At the HSE06-D3(BJ)//r²SCAN+rVV10 level, the reaction [C6H5N]H* + HfCl4 → [C6H5N]HfCl3* + HCl at a full inhibitor layer of aniline (bound by aniline + OH* → C6H6N* + H2O; 4.5 per nm²), less one molecule per cell, on amorphous Al2O3 with 7.2 OH per nm² (1.11 nm² cell) (remark: not checked against measurements; one patch of a glass that a learned potential made; the slab has a lower form) shows an apparent barrier (transition state vs. separated reactants) of 0.07 eV, an activation energy from the adsorbed state of 1.79 eV, a reaction energy before product desorption, relative to the separated reactants of -0.24 eV and a reaction energy including product desorption, relative to the separated reactants of -0.64 eV.
At the rev-vdW-DF2//r²SCAN+rVV10 level, the reaction O-H* + MoCl5 → O-MoCl4* + HCl at a full inhibitor layer of ethanol (bound by EtOH + OH* → C2H5O* + H2O; 5.9 per nm²) on amorphous HfO$_2$ with 6.7 OH/nm² (supercell area of 1.19 nm²) (remark: not checked against measurements; from a constrained structure, not a true saddle; one patch of a glass that a learned potential made) shows an apparent barrier (transition state vs. separated reactants) of 0.55 eV, an activation energy from the adsorbed state of 1.17 eV and a change in transition-state energy on inhibition, inhibited minus uninhibited, most favourable site on each surface of 2.18 eV.